[r2SCAN+rVV10] SrPrInS4 in Pnma: density ρ = 4.69 g cm⁻³, E_compound − E_competing phases = 37 meV per atom
[r2SCAN+rVV10] Cs₂PdTe₂ in C2/m: density ρ = 5.58 g cm⁻³, cohesive energy = 3.19 eV/atom